Computed values

As1 In6 P5(100) (C2, monoclinic), 12.5 Å thin film / HISS / calculated electronic band gap: 1.96 eV
Cd1 Mg2 Se4 Zn1(100) (I$\bar{4}$2m, tetragonal), 14.8 Å thin film / WC / ionization potential: 5.96 eV